{"compound": "anatase TiO₂", "space_group": "I4₁/amd, No. 141", "system": "Ti vacancy, charge 0, spin 1, about C1 symmetry, nucleus: O with 3 Ti at 1.87 to 2.15 Å, 3.53 Å from the atom with the most spin", "method": "DD-PBE0 on HSE06 geometries", "remark": "the state is in doubt", "isotropic hyperfine interaction with the oxygen-17 nucleus [MHz]": -1.36, "¹⁷O anisotropic hfi parameter (A∥ − a)/2 [MHz]": -1.30, "¹⁷O quadrupole coupling constant [MHz]": -2.33, "spin-up minus spin-down electron count in the atom's Voronoi cell [electrons]": 0.013}
{"compound": "native oxide of tungsten, modeled as amorphous WO₃ with 4.1 OH per nm²", "system": "reaction O-H* + Ru(EtCp)2 → O-Ru(EtCp)* + EtCpH (Ru(EtCp)2 = bis(ethylcyclopentadienyl)ruthenium) at a full inhibitor layer of (dimethylamino)trimethylsilane (bound by SiMe3(NMe2) + H* → SiC3H9* + C2H7N; 2.7 per nm²), less one molecule per cell,, 10 Pa gas pressure, 1.46 nm² cell", "method": "transition-state theory on r²SCAN+rVV10", "remark": "not checked against measurements; no saddle was found; one patch of a glass that a learned potential made; the products lie above the transition state; with estimated vibrations", "log10 of the site-normalized net reaction rate in s⁻¹ at 150 °C, with competing channels neglected": -24.0, "log10 of the site-normalized net reaction rate in s⁻¹ at 250 °C, with competing channels neglected": -19.7, "log10 of the site-normalized net reaction rate in s⁻¹ at 350 °C, with competing channels neglected": -16.8}
{"compound": "Sb at the Σ5 (310)[001] symmetric tilt grain boundary in fcc Cu", "system": "one solute atom per 0.81 nm²", "method": "r2SCAN", "remark": "not checked against measurements", "solute segregation energy at the fracture surface, lowest-energy site of both surfaces, relative to a substitutional site in bulk Cu (negative means attraction to the surface) [eV]": -2.36}
{"compound": "2H-WSe₂", "space_group": "P6₃/mmc, No. 194", "system": "As interstitial defect", "method": "HSE06", "d_min(As–Se), q = +2 [Å]": 2.57, "d_min(As–Se), q = 0 [Å]": 2.17, "d_min(As–Se), q = -1 [Å]": 2.17}
{"compound": "W (110), bare", "system": "benzotriazole adsorbed, in-plane cell area 1.13 nm²", "method": "RPBE//r²SCAN+rVV10", "remark": "not checked against measurements", "ΔE_ads for the molecularly adsorbed state (negative = stable) [eV]": -1.42}
{"compound": "In-Ga-Zn oxide (amorphous, 2:1:1 metal atomic ratio)", "system": "In atom (with a share of the trapped electrons; neighbours O at 2.14, 2.16, 2.28 and 2.60 Å; nearest metal In at 2.84 Å; 4.36 Å from the defect) at interstitial H (charge -1; as a hydroxyl; nearest metals Ga at 2.4 Å, In at 2.5 Å, In at 2.6 Å, Zn at 2.7 Å and In at 3.0 Å)", "method": "LAK ΔSCF on r²SCAN geometries", "remark": "not checked against measurements; a learned potential made the glass; it may ionize in a larger cell; metals trap two of the electrons, and in HSE06 such forms are almost never as stable as charge +1; without the cell's charged background, about 0.2 eV higher per unit of positive charge", "core-electron binding energy shift ΔCEBE of In 3d from the In mean in the defect-free film [eV]": -0.23}
{"compound": "m-HfO₂", "system": "Os on the Hf site, net spin moment: 2 μB for charge +2, 3 μB for charge +1", "method": "HISS", "remark": "a lower electronic state was found; the host also self-traps holes; such values missed their lab check", "vertical optical emission energy, defect to valence band, charge +1 before capture [eV]": 0.07, "E_opt (vertical), hole photoionization to the valence band from charge +2 [eV]": 3.46}
{"compound": "In-Ga-Zn oxide (amorphous, 5:1:3 metal atomic ratio)", "system": "O atom (bonded to 1 In and 3 Zn; 2.85 Å from the defect) at an O vacancy (charge +2; the missing O was bonded to 3 In and 1 Zn; nearest metals Zn at 2.1 Å, In at 2.5 Å, In at 2.8 Å, In at 2.9 Å and Zn at 3.2 Å)", "method": "LAK on r²SCAN geometries", "remark": "such values missed their lab check; a learned potential made the glass; includes a lasting rearrangement of the glass; the sign means little, as η is near 1", "C_Q(¹⁷O) [MHz]": -1.80}
{"compound": "α-cristobalite SiO₂(101) surface with 4.9 single silanol groups per nm²", "system": "C atom (bonded to H, 2 C and Sc; C-C 1.42 to 1.43 Å, C-Sc 2.43 Å) of intact adsorbed ScCp3, adsorbed at a surface density of 0.61 × 10¹⁴ per cm²", "method": "PBEsol ΔSCF on r²SCAN+rVV10 geometries", "remark": "not checked against measurements; partly dissociated, with a bond stretched by over 18%", "core-level C 1s binding-energy shift (relative to C bonded to H, 2 C and Sc in gaseous ScCp3) [eV]": -1.13}
{"compound": "amorphous indium gallium oxide with an atomic In:Ga ratio of 3:1", "system": "O atom (bonded to 4 In; 3.55 Å from the defect) at interstitial H (charge +1; as a hydroxyl; nearest metals Ga at 2.4 Å, In at 2.5 Å, Ga at 2.5 Å, In at 2.5 Å and In at 2.6 Å)", "method": "r2SCAN", "remark": "not checked against measurements; a learned potential made the glass; the structure isn't a minimum in HSE06; without the cell's charged background, about 0.2 eV higher per unit of positive charge; with the core hole its sign may differ", "initial-state contribution to the O 1s binding energy shift from the average over O atoms in the defect-free film [eV]": 0.29, "ΔEB(O 1s, initial state) with respect to the same site in the defect-free cell [eV]": 0.10}
{"compound": "near-interface regular Hf–O bond, a-HfO₂ on a-InGaZn₄O₇", "system": "1.7 Å into the amorphous HfO2 from interface 2, total charge 0, reaction: Hf-O + H2 → Hf-H + H-O", "method": "HISS", "remark": "one path at one site in one model; not checked against measurements", "relative energy of the initial state (zero: separated neutral site and H₂ gas molecule) [eV]": 2.03, "saddle-point energy relative to the neutral site and H₂ at infinite separation [eV]": 2.44, "EFS relative to neutral site + H₂(g) [eV]": 1.74}
{"compound": "the gas-phase dissociative ionization e⁻ + InClI2 → InI2 + Cl⁺ + 2 e⁻", "method": "ωB97M-V//ωB97X-D3(BJ)", "remark": "not checked against measurements", "minimum energy thermochemically required for the reaction at 0 K [eV]": 16.63}
{"compound": "polar orthorhombic (Pca21) ZrO2 with Nb on 12.5% of the cation sites and compensating vacancies on 3.12% of the cation sites", "system": "stress-free, one quasi-random Zr27Nb4O64 cell", "method": "LDA", "εr^S (static, mean)": 25.4, "κ along the long axis a (static, fixed strain)": 22.7, "strain-clamped static dielectric constant εbb": 27.0, "εc at fixed strain (static, polar axis)": 26.4}
{"compound": "individual Cu atom on the (111) surface of Al", "method": "r²SCAN+rVV10", "shortest distance to an Al atom at the most stable adsorption site [Å]": 2.38, "elevation above the unadsorbed surface's outermost atom at the energetically lowest site [Å]": 1.67, "abs(ms) of the adatom from Hirshfeld partitioning, lowest-energy adsorption site [μB]": 0.00, "energy in the hcp hollow less that in the fcc hollow [eV]": 0.002}
{"compound": "wurtzite AlN with La on 25% of the cation sites", "system": "stress-free, one quasi-random Al36La12N48 cell, single domain", "method": "r2SCAN", "remark": "the same calculation in r2SCAN+rVV10 missed its lab check", "piezoelectric strain constant d33 [pm/V]": 6.5, "piezoelectric strain constant d31 [pm/V]": -3.6, "piezoelectric strain constant d15 [pm/V]": -8.7, "substrate-clamped piezoelectric response d33,f along c [pm/V]": 3.89}
{"compound": "alpha-GaN", "system": "defect pair of S on the N site and a native N interstitial, charge 0, atom: S with 1 N at 1.64 Å and 2 Ga at 2.15 to 2.16 Å, part of the defect", "method": "r2SCAN", "QTAIM atomic charge of S in the ground state [e]": -0.17}
{"compound": "clean C54 TiSi₂(001) surface", "system": "O atom (bonded to C and Al, and to Ti of the surface) of intact adsorbed AlMe2(OiPr), adsorbed at a surface density of 0.64 × 10¹⁴ per cm²", "method": "PBEsol ΔSCF on r²SCAN+rVV10 geometries", "remark": "its lab check passed, but had no case like this; the thin slab distorts; the surface is metastable, as it has a lower form; a bond of the surface opens", "O 1s binding energy (referenced to the Fermi level, calibrated to one measured line) [eV]": 531.95}
{"compound": "gaseous Ni(CH2CHCH2)2", "method": "ωB97X-D3(BJ)", "dipole moment μ [D]": 0.00}
{"compound": "the aqueous cleavage of the Si-Cl bond of SiCl3-Cl by acid hydrolysis with H3O⁺", "system": "3 further explicit waters, etchant at 1 mol/L, associative path", "method": "B3LYP-D4/C-PCM", "remark": "this method missed its lab check; probably too high, as the hydronium must stay beside the bond", "ΔG(lower → upper point) at T = 25 °C using the barrier-determining pair from ωB97M-V [kJ/mol]": 88.0}
{"compound": "polar orthorhombic (Pca21) Hf₀.₅Zr₀.₅O₂ with Ca on 6.25% of the cation sites and compensating vacancies on 3.12% of the O sites", "system": "zero pressure, single Hf₁₅Zr₁₅Ca₂O₆₂ SQS realization, lowest switching path found with all atoms free to move independently, 32 f.u.", "method": "r²SCAN+rVV10", "volume per cation at the transition state [Å3]": 33.51, "calculated band gap (at the transition state) [eV]": 4.03}
{"compound": "SiH₂CH₃ surface species on a TaSi₂(101̄2) slab with silicon termination", "method": "rev-vdW-DF2", "shortest bond from adsorbate Si to surface Si [Å]": 2.46, "shortest Si–Ta bond length between adsorbate and surface [Å]": 2.63, "shortest H–Ta bond length between adsorbate and surface [Å]": 1.86, "C–H bond distance in the adsorbate [Å]": 1.10, "C–Si bond distance in the adsorbate [Å]": 1.89, "Si–H bond distance in the adsorbate [Å]": 1.75}
{"compound": "orthorhombic OsTaTe₄", "space_group": "Pmn2₁, No. 31", "system": "structure optimized with r2SCAN, axes chosen so that c > b > a", "method": "LAK + Boltzmann transport with a constant mean free path", "remark": "the same calculation in r2SCAN missed its lab check; without dispersion, so weakly bound layers or chains may lie too far apart; so anisotropic that a polycrystal's value can lie far from the mean", "ordinary RH at 295 K (H ∥ a, low-field limit, negative if electron-like) [×10⁻¹⁰ m³/C]": 57.1, "low-field Hall coefficient R0 for H ∥ b at T = 295 K [×10⁻¹⁰ m³/C]": 17.8, "295 K low-field ordinary Hall coefficient (B along c, electrons negative, holes positive) [×10⁻¹⁰ m³/C]": 10.1, "direction-averaged ordinary low-field Hall coefficient RH at 295 K (negative for electrons) [×10⁻¹⁰ m³/C]": 28.3}
{"compound": "the aqueous conversion of [MnF(OH)(H2O)4]⁺ (octahedral, quintet) to [MnF(OH)(H2O)3]⁺ (square pyramidal, quintet)", "system": "balanced by liquid water", "method": "PBE0-D3(BJ)/SMD//B3LYP-D4 with no outer waters", "remark": "not checked against measurements", "standard Gibbs free energy change at 25 °C [kJ/mol]": 18.9}
{"compound": "GaSb", "space_group": "F-43m", "system": "Te on Sb's site at the coherent twin boundary on (111), a rotation twin, charge +1", "method": "PBEsol on r²SCAN geometries", "remark": "not checked against measurements", "dopant segregation energy at the site closest to the fault plane, taken from the side of the polar fault with the lower dopant energy, negative values meaning segregation is favored [eV]": -0.022}
{"compound": "a-Si₃N₄ with an areal density of 4.3 per nm² for NH₂ and 4.3 per nm² for NH", "system": "reaction Ru(PhEt)(Et-chd) → Ru(PhEt)* + Et-chd (Ru(PhEt)(Et-chd) = (1-ethyl-1,4-cyclohexadiene)(ethylbenzene)ruthenium), 10 Pa gas pressure, 1.16 nm² cell", "method": "transition-state theory on r²SCAN+rVV10", "remark": "this method missed its lab check on sticking probabilities; a lower path may exist; an approximate top, which may be no true saddle; its edge-sharing tetrahedra may be unusually reactive; one patch of a glass that a learned potential made; the slab has a lower form", "lg(k_rev/s⁻¹), T = 250 °C": 11.7, "log10 of the reactive sticking coefficient at 250 °C": -14.7}
{"compound": "Si₃N₄/Al₀.₂₅Ga₀.₇₅N structure with polar interfaces", "system": "N atom (bonded to 3 Si at 1.76 to 1.82 Å; 3.3 Å from the defect's centre; 1.5 Å into the amorphous Si3N4 from the interface at the N face (000-1) of Al0.25Ga0.75N) at an N vacancy (charge +1; 1.4 Å into the amorphous Si3N4 from the interface at the N face (000-1) of Al0.25Ga0.75N) in a stack", "method": "r²SCAN ΔSCF on HSE06 geometries", "remark": "atoms' shifts narrowly missed their lab check; one small model of the interface; atoms move off their sites", "N 1s chemical shift relative to the same atom in the absence of the defect [eV]": 0.13}
{"compound": "uncovered MgO(100) substrate", "system": "recoil ejection of O from the surface, kick 25° from the outward normal at a random open azimuth to the O atom, which has 5 O-Mg bonds to the surface and is outermost, 1.41 nm² cell at 0 K, one trajectory after a recoil of 13.17 eV", "method": "r²SCAN molecular dynamics", "sphere-integrated magnetic moment on the O after 43.91 fs [μB]": 1.01, "sphere-integrated magnetic moment on the O after 54.09 fs [μB]": 1.08, "sphere-integrated magnetic moment on the O after 64.94 fs [μB]": 1.15}
{"compound": "amorphous InGaZnO₄", "system": "O atom (bonded to 2 In, 1 Ga and 1 Zn; 2.82 Å from the defect) at interstitial H (charge -1; as a hydroxyl; nearest metals Ga at 2.3 Å, In at 2.8 Å, In at 2.9 Å, In at 3.2 Å and In at 3.3 Å)", "method": "r2SCAN", "remark": "not checked against measurements; a learned potential made the glass; it may ionize in a larger cell; metals trap two of the electrons, and in HSE06 such forms are almost never as stable as charge +1; without the cell's charged background, about 0.2 eV higher per unit of positive charge; with the core hole its sign may differ", "initial-state contribution to the O 1s binding energy shift from the average over O atoms in the defect-free film [eV]": -0.40, "ΔEB(O 1s, initial state) with respect to the same site in the defect-free cell [eV]": -0.07}
{"compound": "In-Ga-Zn oxide (amorphous, 3:1:1 metal atomic ratio)", "system": "O atom (bonded to 2 In, 1 Ga and 1 Zn; 2.89 Å from the defect) at interstitial H (charge -1; as H on metal; nearest metals In at 1.9 Å, In at 1.9 Å, Ga at 2.7 Å, Zn at 3.0 Å and Zn at 3.0 Å)", "method": "LAK on r²SCAN geometries", "remark": "such values missed their lab check; a learned potential made the glass; usually not the lowest form at this charge; includes a lasting rearrangement of the glass", "C_Q(¹⁷O) [MHz]": 2.58}
{"compound": "the gas-phase oxidative addition PtCl2(CO) + SiH4 → PtH(SiH3)Cl2(CO)", "method": "ωB97M-V//ωB97X-D3(BJ)", "remark": "this method missed its lab check on activation energies; part of the path wasn't followed, so the barrier may be higher", "enthalpy of the singlet transition state for step 2 of 2 relative to the separated reactants at 298 K [kJ/mol]": -102.7}
{"compound": "diffusion of the Co self-interstitial along the Σ9 (221)[1-10] symmetric tilt grain boundary in fluorite CoSi2", "method": "RPBE", "remark": "not checked against measurements", "Em along [11̄0] [eV]": 1.39, "Em along [114̄] [eV]": 1.63, "lowest-direction migration energy relative to bulk [eV]": -0.94, "migration barrier in the easiest direction minus the bulk's, plus the segregation energy [eV]": -0.99}
{"compound": "gaseous Ge(vinyl)3", "system": "name: trivinylgermanium", "method": "ωB97X-D3(BJ)", "charge on the Ge atom from Hirshfeld population analysis (HPA) [e]": 0.29, "Hirshfeld charge on each vinyl ligand [e]": -0.10, "Ge Hirshfeld spin population": 0.65, "Hirshfeld spin population on each vinyl ligand": 0.12}